[r2SCAN] Ru replacing Si at the coincidence-lattice interface between Si-terminated CoSi2(111) and β-Si3N4(0001), 1 solute per 0.49 nm², 4:1 surface unit cell match, twist angle 0°, Si3N4 strain -1.2% and -1.2% (remark: this method missed its lab check; an idealized interface, with no sites tried inside the Si3N4; depends on the coverage, as the cell is narrow; the fracture surfaces are metastable): Rice-Wang change in the work of separation per solute atom (negative if embrittling) (solute on the CoSi2 fracture surface) = -0.27 eV, change in the work of separation per area (solute on the CoSi2 fracture surface) = -0.09 J/m²